[DFT (r2SCAN)] fcc Rh(001) / 4 atomic planes of rock-salt TiN(001) / fcc Rh(001) junction, bottom/middle/top, surface cell ratio 5:4:5, ε_max = 0.3%, in-plane rotation of close-packed rows between adjacent crystals 27° (lower interface), 27° (upper interface) (remark: an idealized interface): Q_Bader/A of the lower Rh = -2.6 e/nm², Q_Bader/A of the TiN = 5.1 e/nm², Bader charge per area on the upper Rh (positive = electron loss) = -2.6 e/nm²